Simulation summary

When Cu3GaAl2Se6 [C2, No. 5] is calculated with HSE06+SOC, the undoped conductivity over relaxation time (best conducting, 900 K) is 4.2e-05 ×10¹⁸ per Ω m s, the undoped conductivity over relaxation time (second, 900 K) is 4.2e-05 ×10¹⁸ per Ω m s and the undoped conductivity over relaxation time (third, 900 K) is 3.9e-05 ×10¹⁸ per Ω m s. We ran HSE06+SOC on 2H-MoSe2 and found that its undoped conductivity over relaxation time (a, 600 K) is 1.5e-05 ×10¹⁸ per Ω m s and its undoped conductivity over relaxation time (c, 600 K) is 1.4e-05 ×10¹⁸ per Ω m s. When BaCu2S2 [Pnma] is calculated with r2SCAN+SOC, the undoped conductivity over relaxation time (600 K) is 2e-05 ×10¹⁸ per Ω m s. We ran HSE06+SOC on grumiplucite (Bi2HgS4) and found that its undoped conductivity over relaxation time (best conducting, 600 K) is 1e-05 ×10¹⁸ per Ω m s, its undoped conductivity over relaxation time (second, 600 K) is 7.3e-06 ×10¹⁸ per Ω m s and its undoped conductivity over relaxation time (third, 600 K) is 5.5e-06 ×10¹⁸ per Ω m s. We ran r2SCAN+SOC on InAl3Te4 [P63mc, No. 186] (remark: The undoped crystal's own electrons and holes change the coefficient by 10 μV/K or more up to 10¹⁸ per cm³ at 900 K, and the second set's often at heavier doping and lower temperature too. Those values hang on the gap, and on giving electrons and holes the same relaxation time. r2SCAN usually makes a gap too narrow. HSE06 gives these bands a gap of 1.27 eV) and found that its undoped conductivity over relaxation time (a, 600 K) is 0.00040 ×10¹⁸ per Ω m s. When InTe [R3m] is calculated with r2SCAN+SOC (remark: The undoped crystal's own electrons and holes change the coefficient by 10 μV/K or more up to 10¹⁸ per cm³ at 900 K, and the second set's often at heavier doping and lower temperature too. Those values hang on the gap, and on giving electrons and holes the same relaxation time. r2SCAN usually makes a gap too narrow. HSE06 gives these bands a gap of 0.90 eV), the undoped conductivity over relaxation time (a, 300 K) is 4.1e-06 ×10¹⁸ per Ω m s and the undoped conductivity over relaxation time (c, 300 K) is 1.2e-05 ×10¹⁸ per Ω m s. We ran r2SCAN+SOC on SrCa3Sn2 [Pmc21] (remark: The undoped crystal's own electrons and holes change the coefficient by 10 μV/K or more up to 10¹⁸ per cm³ at 600 K and up to 10¹⁹ at 900 K, and the second set's often at heavier doping and lower temperature too. Those values, of which some even have their sign reversed, hang on the gap, and on giving electrons and holes the same relaxation time. r2SCAN usually makes a gap too narrow. HSE06 gives these bands a gap of 0.57 eV) and found that its undoped conductivity over relaxation time (b, 900 K) is 0.21 ×10¹⁸ per Ω m s. We ran HSE06+SOC on VFe4AlSi2 [R-3m] and found that its undoped conductivity over relaxation time (900 K) is 0.0035 ×10¹⁸ per Ω m s.